Simulation summary

crystal & symmetry & theory & formation energy [eV/atom] \\
\hline
ScAlPAs & No. 160 & DFT-PBEsol & -0.66 \\